Computed values

[HSEsol] Rb2SnCd2Te4 (C2/m), on the lattice of Rb2SnZn2Te4: calculated smallest direct gap = 1.613 eV